In3BP3As (Amm2) by mBJ -> mh* (harmonic average over directions) 0.188 m0
CSe2 (Pbcn) by PBEsol+D3 -> mh* (harmonic average over directions) 1.023 m0